Simulation summary

RPBE//rev-vdW-DF2 gives the step in which adsorbed CH3CH2C(C)O and adsorbed O react to give adsorbed CH3CHC(C)O and adsorbed OH on Mo(321) an activation barrier from the separately adsorbed reactants of 1.45 eV.
r²SCAN+rVV10//rev-vdW-DF2 gives the step in which adsorbed W(CH3)2 and adsorbed O react to give adsorbed W(CH2)(CH3) and adsorbed OH on W(110) (remark: the same calculation in rev-vdW-DF2 missed its lab check) an activation barrier from the separately adsorbed reactants of 1.46 eV.
rev-vdW-DF2 gives the step in which adsorbed CH3NC(CH3)O and adsorbed O react to give adsorbed CH3NC(CH2)O and adsorbed OH on Ru(10-11) (remark: this method missed its lab check; the barrier may be too low, as DFT didn't follow the whole path) an activation barrier from the separately adsorbed reactants of 1.19 eV.
rev-vdW-DF2 predicts that the reaction Rh(acac)* + H* → Rh* + Hacac* on Rh(211) (Hacac: acetylacetone (enol), acac: acetylacetonate) (remark: this method missed its lab check; the saddle is only one stage's, and another may be higher; DFT didn't follow the whole path) has an activation barrier from the separately adsorbed reactants of 1.02 eV.